Calculated properties

When HfTaCN (space group R3m) is calculated with DFT (PBE), the ΔHf is -1.11 eV per atom. When Mn2FePd9 (space group P4/mmm) is calculated with WC (remark: doubtful), the mean density of states in a window of roughly ±0.4 eV centred on EF is 0.806 states/eV per atom and the spin polarization ratio near the Fermi energy is -14.22 %. We ran PBE+D3(BJ) on Al3 As1 P1 Sb1 (space group Cm, #8) and found that its electron effective mass m* is 0.33 m0. We ran DFT (PBE) on C1 Mo5 N7 Ti3 (space group Cm, #8) and found that its mean density of states in a window of roughly ±0.4 eV centred on EF is 0.402 states/eV per atom. When AlB2 (space group P6/mmm) is calculated with r2SCAN meta-GGA, the ΔHf is -0.05 eV per atom. As measured, it has a formation enthalpy of -16 kcal/mol, or -0.231 eV/atom (298 K). We ran DFT (PBE) on a nanosheet of WTe2 (tungsten ditelluride) and found that its mean density of states in a window of roughly ±0.2 eV centred on EF is 0.166 states/eV per atom. We ran DFT-LDA on WReTe4 (space group P-6m2) (at 0.5 GPa) and found that its mean density of states in a window of roughly ±0.2 eV centred on EF is 0.624 states/eV per atom and its largest local magnetic moment (spin contribution) is 0.000 μB. When gallium aluminum antimonide (GaAl2Sb3) (space group I-4m2, #119) is calculated with DFT (PBEsol), the frequency of the lowest Γ-point optical mode (negative values denote imaginary frequencies) is 54.62 cm-1.